{"formula": "bare Cu(111)", "case": "isopropoxodimethylaluminium adsorbed, 0.88 nm² cell", "xc": "r²SCAN+rVV10", "minimum interatomic distance between O of the adsorbed molecule and Cu of the substrate surface [angstrom]": 2.02, "minimum interatomic distance between Al of the adsorbed molecule and Cu of the substrate surface [angstrom]": 2.65, "percentage elongation of the most stretched Al-O bond of the adsorbate [%]": 6, "net charge of the adsorbed molecule by Bader charge analysis [e]": 0.03}